K$_{3}$Mn$_{5}$Al$_{2}$Ge$_{2}$O$_{18}$ in P2$_{1}$ | r2SCAN+rVV10 | magnetic moment per atom: 0.0 μ_B/atom
Sr2Hf3S8 in C2/m | r2SCAN+rVV10 | average volume per atom: 25 Å³ per atom
Pt$_{3}$S$_{2}$ in I2$_{1}$3 | r2SCAN+rVV10 | E$_{form}$: 0.1 eV/atom
LiAl(CN$_{2}$)$_{2}$ in Pbcn | DFT-r2SCAN | density ρ: 2.39 g cm⁻³ | E$_{hull}$ (compound itself excluded from the hull): -3 meV atom⁻¹ | atomisation energy per atom: 5.60 eV/atom